Simulation summary

When O₃ adsorbed on C₂H₅-precovered Ru(0001) with 4.9 C₂H₅ per nm² (periodic surface cell of 1.02 square nanometres) is calculated with r2SCAN+rVV10//rev-vdW-DF2 (remark: the same calculation in rev-vdW-DF2 missed its lab check on clean surfaces; includes a transfer of charge that depends on the cell, and is probably overstated; an adsorbed state may be short-lived; only a state on top of the layer, and a chemisorbed one may have been missed; it may split as it lands; the layer has a lower arrangement that the search missed; the search may have missed a lower arrangement of the layer), the chemisorption or physisorption energy (negative if bound) is -1.26 eV.